{"compound": "TaSn2", "space_group": "P6_222, No. 180", "system": "(0001)-oriented surface, t_film = 12.3 Å", "method": "MACE-MPA-0 (machine-learned potential)", "surface energy [J/m²]": 0.92}